Calculated properties

Rh3ScB2 in P6/mmm, +4.5% shear strain between [0001] and [1-100] by DFT (LDA) → density of states N(E) averaged over approximately E_F ± 0.2 eV 0.451 states/eV per atom, total energy per atom referenced to zero strain 8.975 meV atom⁻¹, τ 5.245 GPa
ordered Al0.75Ga0.25 in Pm-3m by DFT (r2SCAN) → atomic volume 16.1 A^3/atom
rock salt cadmium sulfide in Fm-3m, +2% biaxial strain in the (001) plane, other dimensions held by GW (G0W0 from HSE06) → computed direct gap E_g,dir 2.600 eV [measured: unstrained CdS (wurtzite, P63mc): band gap 2.42 eV (at Γ)]
Ga2Co in P4/mmm, -1% biaxial strain in the (110) plane by DFT (r2SCAN) → density of states N(E) averaged over approximately E_F ± 0.2 eV 0.503 states/eV per atom, average band velocity magnitude at E_F 5.554 10⁵ m/s, Drude plasma energy ħω_p averaged over directions 5.931 eV, mean ρ_0 × λ over crystal directions 9.409 10⁻¹⁶ Ω m², total energy per atom referenced to zero strain 2.214 meV atom⁻¹, mean in-plane normal stress in the tension-positive convention -2.512 GPa